Simulation summary

Compound  System  Theory  Remark  Result
inward H diffusion at Ti(0001)  without tunnelling corrections, from the most favourable surface site to the most favourable site in the first 2.15 Å below the surface, 1.9 H atoms/nm²  r²SCAN+rVV10 + harmonic transition-state theory on rescaled rev-vdW-DF2 geometries and vibrations  the same calculation in rev-vdW-DF2 missed its lab check; magnetic, but relaxed without spin  log10 of the rate constant in s⁻¹ (200 °C) 2.1; log10 of the rate constant in s⁻¹ (300 °C) 4.1; log10 of the rate constant in s⁻¹ (400 °C) 5.4
outward diffusion of O at the Si-terminated PtSi(011) surface  axes b < a < c, 1.3 O atoms/nm², from its most stable site up to 2.37 Å deep to that on the surface  rev-vdW-DF2 + harmonic transition-state theory  not checked against measurements; metastable, as a structure with a displaced host atom lies lower; the saddle leads to a state with a displaced host atom  log10 of the rate constant in s⁻¹ (200 °C) 0.9; log10 of the rate constant in s⁻¹ (300 °C) 3.0; log10 of the rate constant in s⁻¹ (400 °C) 4.5
near-surface S out-diffusion in Nb(110)  1.6 S/nm², most stable site at 2.15–4.3 Å depth → most stable site at depth ≤ 2.15 Å  r²SCAN+rVV10 + harmonic transition-state theory on rescaled rev-vdW-DF2 geometries and vibrations  not checked against measurements  log10 of the rate constant in s⁻¹ (200 °C) -5.2; log10 of the rate constant in s⁻¹ (300 °C) -2.1; log10 of the rate constant in s⁻¹ (400 °C) 0.2
vitreous TiO₂  reaction Ti-O + H2S → Ti-SH + H-O of one molecule with one Ti-O bond, for one 1.88 Å Ti–O bond chosen for its low-energy transition state, attacked Ti coordinated by 6 O, leaving O by 3 Ti, Ti–O–Ti angles 94° and 131° to that bond  transition-state theory on r²SCAN+rVV10  not checked against measurements; a learned potential made the glass; other bonds change too; the search is unsure in glasses with a metal; the attacked bond doesn't fully break; a higher saddle may lie on the way; no tunnelling or back reaction  log10 of the rate constant in s⁻¹ (once the molecule is beside the bond, 400 °C) 9.8; log10 of the rate constant in s⁻¹ (once the molecule is beside the bond, 900 °C) 11.2
outward diffusion of N at the ferromagnetic Co(0001) surface  the most weakly bound atom of an adsorbed layer of 4.2 N atoms/nm² (2 per cell), with the others left on the surface, from its most stable site up to 2.15 Å deep to that on the surface  RPBE + harmonic transition-state theory on rescaled rev-vdW-DF2 geometries and vibrations  not checked against measurements; a lower route may have been missed  log10 of the rate constant in s⁻¹ (200 °C) 8.4; log10 of the rate constant in s⁻¹ (300 °C) 9.2; log10 of the rate constant in s⁻¹ (400 °C) 9.7
nitrogen in-diffusion at the Si/Ti-terminated C54-TiSi₂(131) surface  Miller indices for a < b < c, nitrogen at 1.4 atoms/nm², surface-to-subsurface, from the lowest-energy surface site to the lowest-energy site 0–2.15 Å deep  BEEF-vdW + harmonic transition-state theory on rescaled rev-vdW-DF2 geometries and vibrations  not checked against measurements  log10 of the rate constant in s⁻¹ (200 °C) -2.6; log10 of the rate constant in s⁻¹ (300 °C) 0.3; log10 of the rate constant in s⁻¹ (400 °C) 2.3
penetration of atomic sulfur into the silicon-terminated (021) surface of ZrSi₂  c < a < b setting, S at 1.6 nm⁻², most stable surface site → most stable subsurface site ≤ 2.58 Å deep  BEEF-vdW + harmonic transition-state theory on rescaled rev-vdW-DF2 geometries and vibrations  not checked against measurements  log10 of the rate constant in s⁻¹ (200 °C) -39.0; log10 of the rate constant in s⁻¹ (300 °C) -30.0; log10 of the rate constant in s⁻¹ (400 °C) -23.6
outward diffusion of B at the Al-terminated γ-TiAl(110) surface  indices of the four-atom cell, 1.5 B atoms/nm², from its most stable site 2.15 to 5 Å deep to that up to 2.15 Å deep  rev-vdW-DF2 + harmonic transition-state theory  not checked against measurements; a whole plane shifted sideways, so it may depend on the slab's size  log10 of the rate constant in s⁻¹ (200 °C) -7.6; log10 of the rate constant in s⁻¹ (300 °C) -3.9; log10 of the rate constant in s⁻¹ (400 °C) -1.4
outward diffusion of H at the Si-terminated hexagonal MoSi₂(101̄1) surface  most weakly bound H of a 9.8 atoms/nm² adlayer (7 per cell), others left on the surface, from its most stable site ≤2.15 Å deep to the most stable surface site, no tunneling  RPBE + harmonic transition-state theory on rescaled rev-vdW-DF2 geometries and vibrations  not checked against measurements  log10 of the rate constant in s⁻¹ (200 °C) 11.6; log10 of the rate constant in s⁻¹ (300 °C) 11.9; log10 of the rate constant in s⁻¹ (400 °C) 12.1
vitreous La₂Hf₂O₇  reaction La-O + NH3 → La-NH2 + H-O of one molecule with one La-O bond, at one 2.43 Å bond chosen for a low-lying TS, where the attacked La has 5 O neighbors and the leaving O has 1 Hf and 2 La, at 118° and 129° to the bond  transition-state theory on r²SCAN+rVV10  not checked against measurements; a learned potential made the glass; other bonds change too; may be several orders of magnitude too high; the search is unsure in glasses with a metal; the attacked bond doesn't fully break; no tunnelling or back reaction  log10 of the rate constant in s⁻¹ (once the molecule is beside the bond, 25 °C) 10.7; log10 of the rate per bond in s⁻¹ (in equilibrium with the gas at 1 bar, 25 °C) 2.7
vitreous HfAl₂O₅  reaction Al-O + H2 → Al-H + H-O of one molecule with one Al-O bond, for one 1.8 Å Al–O bond chosen for its low-energy transition state, attacked Al coordinated by 4 O, leaving O by 3 Al, Al–O–Al angles 120° and 131° to that bond  transition-state theory on r²SCAN+rVV10  not checked against measurements; a learned potential made the glass; other bonds change too; the search is unsure in glasses with a metal; rough, as the saddle's unstable mode wasn't resolved; no tunnelling or back reaction  log10 of the rate constant in s⁻¹ (once the molecule is beside the bond, 400 °C) 11.0; log10 of the rate constant in s⁻¹ (once the molecule is beside the bond, 900 °C) 11.5
penetration of atomic fluorine into the silicon-terminated (111) surface of NiSi₂  F overlayer of areal density 5.9 nm⁻² (3 atoms per cell), most weakly held atom penetrating from its optimal site on the surface to its optimal site no more than 2.58 Å beneath it, remainder left adsorbed  BEEF-vdW + harmonic transition-state theory on rescaled rev-vdW-DF2 geometries and vibrations  not checked against measurements; a whole plane shifted sideways, so it may depend on the slab's size; the saddle leads to a state with another adatom moved  log10 of the rate constant in s⁻¹ (200 °C) -31.1; log10 of the rate constant in s⁻¹ (300 °C) -23.6; log10 of the rate constant in s⁻¹ (400 °C) -18.3
O in-diffusion at Si-terminated tetragonal WSi₂(112)  θ_O = 4.8 nm⁻² (4 atoms/cell), least-bound atom, IS: lowest subsurface minimum at depth ≤ 2.15 Å, FS: lowest minimum at depth 2.15–4.3 Å, rest of the adlayer still adsorbed  rev-vdW-DF2 + harmonic transition-state theory  not checked against measurements; a lower route may have been missed  log10 of the rate constant in s⁻¹ (200 °C) -12.4; log10 of the rate constant in s⁻¹ (300 °C) -8.0; log10 of the rate constant in s⁻¹ (400 °C) -4.9
inward F diffusion at Rh(100)  1.7 fluorine atoms per square nanometre, from its most stable site on the surface to its most stable site 2.15 to 4.3 Å down  BEEF-vdW + harmonic transition-state theory on rescaled rev-vdW-DF2 geometries and vibrations  not checked against measurements; the saddle leads to a state with a displaced host atom  log10 of the rate constant in s⁻¹ (200 °C) -43.0; log10 of the rate constant in s⁻¹ (300 °C) -33.4; log10 of the rate constant in s⁻¹ (400 °C) -26.7
near-surface B out-diffusion in Ru(101̄0)  1.4 B/nm², most stable site at 2.15–4.3 Å depth → most stable site at depth ≤ 2.15 Å  BEEF-vdW + harmonic transition-state theory on rescaled rev-vdW-DF2 geometries and vibrations  not checked against measurements  log10 of the rate constant in s⁻¹ (200 °C) -6.5; log10 of the rate constant in s⁻¹ (300 °C) -3.0; log10 of the rate constant in s⁻¹ (400 °C) -0.6
inward S diffusion at Ta(110)  1.6 × 10¹⁴ S atoms/cm², migration from the most favorable site no deeper than 2.15 Å to the most favorable one 2.15–4.3 Å deep  r²SCAN+rVV10 + harmonic transition-state theory on rescaled rev-vdW-DF2 geometries and vibrations  not checked against measurements; a host atom moved far off its site; the saddle leads to a state with a displaced host atom  log10 of the rate constant in s⁻¹ (200 °C) -9.2; log10 of the rate constant in s⁻¹ (300 °C) -5.4; log10 of the rate constant in s⁻¹ (400 °C) -2.7
inward diffusive transport of N at the mixed Si–Ti termination of TiSi(210)  axes b < c < a, 1.0 N atoms/nm², from its most stable site on the surface to that up to 2.15 Å deep  RPBE + harmonic transition-state theory on rescaled rev-vdW-DF2 geometries and vibrations  not checked against measurements; a lower route may have been missed  log10 of the rate constant in s⁻¹ (200 °C) -1.5; log10 of the rate constant in s⁻¹ (300 °C) 1.0; log10 of the rate constant in s⁻¹ (400 °C) 2.8
O in-diffusion at the N-terminated ε-TaN(101̄1) surface  starting at the energetically preferred surface site and ending at the preferred site in the first 2.15 Å below the surface, 1.2 O atoms/nm²  rev-vdW-DF2 + harmonic transition-state theory  not checked against measurements  log10 of the rate constant in s⁻¹ (200 °C) -15.5; log10 of the rate constant in s⁻¹ (300 °C) -10.6; log10 of the rate constant in s⁻¹ (400 °C) -7.1
vitreous GeSe₂  reaction Se-Se + HCl → Se-Cl + H-Se of one molecule with one Se-Se bond, at one 2.4 Å bond picked for a low transition state, with the attacked Se bonded to 1 Ge and 1 Se, and the leaving Se to 1 Ge and 1 Se at an angle of 94° to the bond  transition-state theory on r²SCAN+rVV10  not checked against measurements; a learned potential made the glass; may be several orders of magnitude too high; the highest of 2 saddles; rough, as the saddle's unstable mode wasn't resolved; no tunnelling or back reaction  log10 of the rate constant in s⁻¹ (once the molecule is beside the bond, 25 °C) -7.5; log10 of the rate per bond in s⁻¹ (in equilibrium with the gas at 1 bar, 25 °C) -17.7
amorphous Al3O3N  reaction Al-O + HCl → Al-Cl + H-O of one molecule with one Al-O bond, at one 1.76 Å bond picked as typical, with the attacked Al bonded to 2 O and 2 N, and the leaving O to 3 Al at angles of 93° and 137° to the bond  transition-state theory on r²SCAN+rVV10  not checked against measurements; a learned potential made the glass; other bonds change too; may be several orders of magnitude too high; the search is unsure in glasses with a metal; the attacked bond doesn't fully break; no tunnelling or back reaction  log10 of the rate constant in s⁻¹ (once the molecule is beside the bond, 25 °C) 12.1; log10 of the rate per bond in s⁻¹ (in equilibrium with the gas at 1 bar, 25 °C) -57.4
inward H diffusion at Al-terminated θ-CuAl₂(001)  from the most stable absorbed state of H at depth ≤ 2.15 Å to that at depth 2.15–5 Å, at 1.4 atoms/nm², tunneling ignored  r²SCAN+rVV10 + harmonic transition-state theory on rescaled rev-vdW-DF2 geometries and vibrations  not checked against measurements  log10 of the rate constant in s⁻¹ (200 °C) 10.1; log10 of the rate constant in s⁻¹ (300 °C) 10.7; log10 of the rate constant in s⁻¹ (400 °C) 11.1
F diffusion toward the bulk at the Ru/Si-terminated (110) face of RuSi in the CsCl-type structure  the most weakly bound atom of an adsorbed layer of 5.5 F atoms/nm² (4 per cell), with the others left on the surface, from its most stable site on the surface to that 2.15 to 4.3 Å deep  rev-vdW-DF2 + harmonic transition-state theory  not checked against measurements; metastable, as a structure with another adatom moved lies lower; a lower route may have been missed; a lower minimum on the outer side makes the barrier from there higher; the saddle leads to a state with a displaced host atom; the saddle leads to a state with another adatom moved  log10 of the rate constant in s⁻¹ (200 °C) -37.5; log10 of the rate constant in s⁻¹ (300 °C) -28.9; log10 of the rate constant in s⁻¹ (400 °C) -22.9
amorphous GeSe  reaction Ge-Se + NH3 → Ge-NH2 + H-Se of one molecule with one Ge-Se bond, at one 2.5 Å bond picked for a low transition state, with the attacked Ge bonded to 2 Se, and the leaving Se to 2 Ge at an angle of 93° to the bond  transition-state theory on r²SCAN+rVV10  not checked against measurements; a learned potential made the glass; may be several orders of magnitude too high; the attacked bond doesn't fully break; no tunnelling or back reaction  log10 of the rate constant in s⁻¹ (once the molecule is beside the bond, 25 °C) -14.7; log10 of the rate per bond in s⁻¹ (in equilibrium with the gas at 1 bar, 25 °C) -15.0
inward diffusion of N at the Al/Ir-terminated IrAl(110) surface  the most weakly bound atom of an adsorbed layer of 5.9 N atoms/nm² (3 per cell), with the others left on the surface, from its most stable site on the surface to that up to 2.15 Å deep  r²SCAN+rVV10 + harmonic transition-state theory on rescaled rev-vdW-DF2 geometries and vibrations  not checked against measurements; the layer reconstructs the surface, and other reconstructions may be lower; metastable, as a structure with two adatoms bonded lies lower; a lower route may have been missed; the saddle leads to a state with another adatom moved  log10 of the rate constant in s⁻¹ (200 °C) -10.7; log10 of the rate constant in s⁻¹ (300 °C) -6.6; log10 of the rate constant in s⁻¹ (400 °C) -3.7
B diffusion away from the bulk at the Si-terminated NbSi₂(101̄2) surface  1.0 B/nm², most stable site at 2.15–4.3 Å depth → most stable site at depth ≤ 2.15 Å  r²SCAN+rVV10 + harmonic transition-state theory on rescaled rev-vdW-DF2 geometries and vibrations  not checked against measurements; the saddle leads to a state with a displaced host atom  log10 of the rate constant in s⁻¹ (200 °C) -1.6; log10 of the rate constant in s⁻¹ (300 °C) 1.0; log10 of the rate constant in s⁻¹ (400 °C) 2.8
inward diffusion of O at the Pt(111) surface  the most weakly bound atom of an adsorbed layer of 4.2 O atoms/nm² (2 per cell), with the others left on the surface, from its most stable site on the surface to that up to 2.15 Å deep  rev-vdW-DF2 + harmonic transition-state theory  not checked against measurements  log10 of the rate constant in s⁻¹ (200 °C) -3.8; log10 of the rate constant in s⁻¹ (300 °C) -0.9; log10 of the rate constant in s⁻¹ (400 °C) 1.1
vitreous LaAlO₃  reaction Al-O + H2 → Al-H + H-O of one molecule with one Al-O bond, attack on Al with 4 O ligands, at one bond of length 1.76 Å selected for a low TS, leaving O attached to 1 Al and 3 La at 84°, 123° and 131° relative to the bond  transition-state theory on r²SCAN+rVV10  not checked against measurements; a learned potential made the glass; other bonds change too; may be several orders of magnitude too high; the search is unsure in glasses with a metal; includes the molecule's move from another atom, where it may react more easily; the attacked bond doesn't fully break; a higher saddle may lie on the way; no tunnelling or back reaction  log10 of the rate constant in s⁻¹ (once the molecule is beside the bond, 25 °C) -1.0
inward diffusion of O at the Si/Ti-terminated Ti5Si3(0001) surface  2.1 O atoms/nm², from its most stable site on the surface to that up to 2.15 Å deep  rev-vdW-DF2 + harmonic transition-state theory  not checked against measurements  log10 of the rate constant in s⁻¹ (200 °C) 0.8; log10 of the rate constant in s⁻¹ (300 °C) 2.9; log10 of the rate constant in s⁻¹ (400 °C) 4.4
penetration of atomic chlorine into the aluminum-terminated (110) surface of Al₃Ta  1.4 chlorine atoms per square nanometre, from its most stable site on the surface to its most stable site 2.15 to 5 Å down  rev-vdW-DF2 + harmonic transition-state theory  not checked against measurements; rough, as the saddle is mainly a motion of other atoms; the saddle leads to a state with a displaced host atom  log10 of the rate constant in s⁻¹ (200 °C) -60.6; log10 of the rate constant in s⁻¹ (300 °C) -48.0; log10 of the rate constant in s⁻¹ (400 °C) -39.1
outward diffusion of O at the TiN(100) surface  least strongly bound atom of the O adlayer (5.6 nm⁻², 4 per cell), from its lowest-energy site within 2.15 Å below the surface to its lowest-energy adsorption site, other adatoms remaining on the surface  BEEF-vdW + harmonic transition-state theory on rescaled rev-vdW-DF2 geometries and vibrations  not checked against measurements; a host atom moved far off its site; a lower route may have been missed  log10 of the rate constant in s⁻¹ (200 °C) 10.2; log10 of the rate constant in s⁻¹ (300 °C) 10.6; log10 of the rate constant in s⁻¹ (400 °C) 10.9
inward diffusion of N at the Co/Si-terminated CoSi(100) surface  the most weakly bound atom of an adsorbed layer of 5.1 N atoms/nm² (4 per cell), with the others left on the surface, from its most stable site on the surface to that up to 2.15 Å deep  RPBE + harmonic transition-state theory on rescaled rev-vdW-DF2 geometries and vibrations  not checked against measurements; metastable, as a structure with two adatoms bonded lies lower; the saddle leads to a state with a displaced host atom  log10 of the rate constant in s⁻¹ (200 °C) 5.8; log10 of the rate constant in s⁻¹ (300 °C) 7.0; log10 of the rate constant in s⁻¹ (400 °C) 8.0
vitreous SrTiO₃  reaction Sr-O + H2 → Sr-H + H-O of one molecule with one Sr-O bond, a single bond of length 2.54 Å selected for low TS energy, target Sr bound to 7 O, departing O bound to 1 Ti plus 3 Sr at 100°, 104° and 146° from the bond  transition-state theory on r²SCAN+rVV10  not checked against measurements; a learned potential made the glass; other bonds change too; the search is unsure in glasses with a metal; reducing the cations instead may be far more favourable; includes the molecule's move from another atom, where it may react more easily; the attacked bond doesn't fully break; no tunnelling or back reaction  log10 of the rate constant in s⁻¹ (once the molecule is beside the bond, 400 °C) 11.2; log10 of the rate constant in s⁻¹ (once the molecule is beside the bond, 900 °C) 11.7